Q: What does RPBE on rescaled rev-vdW-DF2 geometries give for atomic boron incorporated interstitially in tetragonal WSi<sub>2</sub> just below its Si-terminated (112) facet (1.2 B/nm², most stable site at a depth of 2.15–4.3 Å) (remark: the same calculation in rev-vdW-DF2 missed its lab check on pure metals)?
A: The E<sub>abs</sub>(B) vs. BH<sub>3</sub>(g) − 3/2 H<sub>2</sub>(g) (exothermic if < 0) is 0.10 eV.

Q: What does r2SCAN ΔSCF on r2SCAN+rVV10 geometries give for an F atom (bonded to 2 Hf of the surface) of reacted NF3 (split into F2N (on N) and F (on Hf)) on aminated monoclinic HfO<sub>2</sub>(001) with 3.8 × 10¹⁴ cm⁻² bridging NH<sub>2</sub> and 3.8 × 10¹⁴ cm⁻² bridging OH (surface coverage 0.95 nm⁻²) (remark: its lab check passed, but had no case like this; the surface is metastable, as it has a lower form; other products may be lower)?
A: The F 1s core ionization energy (relative to the vacuum level of the surface with no adsorbate, calibrated using one experimental peak) is 689.27 eV.

Q: What does rev-vdW-DF2 give for Al(CH<sub>3</sub>)<sub>3</sub>* → Al(CH<sub>3</sub>)<sub>2</sub>* + CH<sub>3</sub>* on F-precovered, Al-terminated RuAl(100) (14.9 F/nm²) (in-plane cell area 1.07 nm²) (remark: the surface itself rearranges)?
A: The length of the breaking Al-C bond in the transition state is 3.26 Å, the ν<sub>imag</sub> of the transition state (magnitude, slab frozen) is 43 cm^-1, the net Bader charge on the adsorbate in the activated complex is 0.25 e and the zero-point energy correction to the forward activation energy is 0.09 eV.

Q: What does optB86b-vdW on r2SCAN geometries give for Rh diffusing by the vacancy mechanism in HfB<sub>2</sub> (hafnium diboride) (P6/mmm) (Hf-site substitutional–vacancy pair, vacancy also on the Hf site) (remark: not checked against measurements; may not be converged with the cell's size)?
A: The solute–vacancy binding energy (positive = attractive) is 0.46 eV.

Q: What does DD-r2SCAN + one-dimensional multiphonon theory with HSE06 coupling give for Y on Zr's site in monoclinic ZrO2 (P21/c) (net spin 1 μB at charge 0 and 0 μB at charge -1) (remark: the same atoms are lower as another defect; the carrier changes its orbital on the way; the host also self-traps holes; from an extrapolated curve; near or past the s-wave limit, so it only shows fast capture; such values missed their lab check badly, and real capture can be far faster)?
A: The direct nonradiative multiphonon hole capture cross section at T = 300 K, initial charge state -1 is 1.2e-12 cm².

Task: estimate the DD-PBE0 on HSE06 geometries result for Y on Zr's site in HfZrO4 (Pc) (polar orthorhombic phase, Hf and Zr in alternate (001) planes, charge 0, spin 1/2, about C1 symmetry) (remark: a lower, rearranged state exists).
Answer: total net spin on hafnium atoms -0.03 electrons, total net spin on oxygen atoms 1.04 electrons, total net spin on yttrium atoms 0.00 electrons and total net spin on zirconium atoms -0.01 electrons

Task: estimate the LC-ωPBE-D3(BJ)/SMD//B3LYP-D4 result for the aqueous Ga(OH)<sub>2</sub>(H<sub>2</sub>O)-AsH<sub>2</sub> + HF reaction (Ga–As cleavage, GaAs cluster model) (2 additional explicit H₂O, etchant at 1 mol L⁻¹, path starting with binding of the new group at the metal center) (remark: this method missed its lab check; in ωB97M-V/SMD it lies below a neighboring minimum, so is no barrier from that side; includes the metal's uptake of water; the metal may hold too few waters).
Answer: free energy of the third transition state (Ga-As bond breaking) with respect to the isolated reactants at 25 °C -3.1 kJ mol⁻¹

Task: estimate the r2SCAN on HSE06 geometries result for a nearest-neighbor Ca<sub>Al</sub>–Zn<sub>Al</sub> pair in AlN (aluminium nitride) (charge 0, spin 1, about C1 symmetry, nucleus: Al with 4 N at 1.86 to 1.90 Å, 1.9 Å from the atom with the most spin, the lower in isotropic coupling's size of 2 such) (remark: the isotropic part lacks core polarization).
Answer: isotropic hyperfine parameter a for ²⁷Al -12.4 MHz and ²⁷Al anisotropic hyperfine constant b (A∥ = a + 2b) 0.33 MHz

Task: estimate the harmonic transition-state theory on r2SCAN+rVV10//rev-vdW-DF2 result for the H-abstraction step Mo((CH<sub>3</sub>)<sub>3</sub>CN)2(N(CH<sub>3</sub>)<sub>2</sub>)2* → Mo((CH<sub>3</sub>)<sub>3</sub>CN)2(CH<sub>3</sub>NCH<sub>2</sub>)(N(CH<sub>3</sub>)<sub>2</sub>)* + H* on Mo(321) with a NH precoverage of 9.0 per nm² (in-plane cell area 1.67 nm²) (remark: the same calculation in rev-vdW-DF2 missed its lab check on clean surfaces' barriers; the layer rearranges into a higher form than its reference, and a lower one may exist; it may split as it lands; the search may have missed a lower arrangement of the layer; may be too fast, as any rise to the separated fragments isn't counted).
Answer: lg(k<sub>fwd</sub>/s⁻¹) at 200 °C 7.3, lg(k<sub>fwd</sub>/s⁻¹) at 300 °C 8.6 and lg(k<sub>fwd</sub>/s⁻¹) at 400 °C 9.5

Q: What does ωB97X-D3(BJ) give for the gas-phase ligand exchange Rh(acac)(cod) + SiH(CH3)3 → RhH(cod) + Si(CH3)3(OC(CH3)(CHC(CH3)(O))) (acac: acetylacetonate, cod: 1,5-cyclooctadiene)?
A: The Rh–H internuclear separation for the new bond in the first-listed product is 1.59 Å, the Rh–H Mayer bond order in the first product (new bond) is 0.89, the Hirshfeld charge of Rh in the first product is 0.26 e, the interatomic distance R(Si-O) of the newly created bond in the second product is 1.68 Å, the Mayer bond order of the second product's new silicon–oxygen bond is 1.01 and the Hirshfeld charge of the silicon atom in the second product is 0.45 e.

Q: What does r2SCAN molecular dynamics give for the recoil ejection of F from the surface of F-modified H-Si(110) (originally one H on each top Si, 9.6 F/nm² in place of H) (7.238 eV F recoil perpendicular to and away from the surface, site 0.05 Å below the outermost atom, 1 F–Si surface bond, cell area 1.25 nm², 0 K, one run)?
A: The spin moment inside the atomic spheres of the fluorine at 6.52 fs is 0.00 μ_B, the spin moment inside the atomic spheres of the fluorine at 14.16 fs is 0.00 μ_B, the spin moment inside the atomic spheres of the fluorine at 23.58 fs is 0.00 μ_B, the spin moment inside the atomic spheres of the fluorine at 35.4 fs is 0.48 μ_B, the spin moment inside the atomic spheres of the fluorine at 49.9 fs is 0.57 μ_B and the spin moment inside the atomic spheres of the fluorine at 70.04 fs is 0.61 μ_B.

Q: What does r2SCAN+rVV10 give for a free-standing (-111) film of 6 cation layers cut from monoclinic (P21/c) Hf0.5Zr0.5O2 (Hf and Zr in alternate planes, with 2 H2O taken up on each face, doped with 1 Sr for Hf and 1 O vacancy per 44 Å² cell, dopants in the second cation layer at the face with the higher vacuum level before doping) (remark: this method missed its lab check)?
A: The segregation energy relative to the film centre, negative if favourable is -0.188 eV per Sr.